Computed values

CuHg2AlTe4 in #82, element: Hg by r2SCAN+rVV10, harmonic => square root of the one-axis MSD of mercury atoms at 298 K calculated with the r²SCAN functional 0.170 Å